Ti4RuO2 [I4/mmm]; DFT-r2SCAN; magnetic moment per atom 0.00 μ_B/atom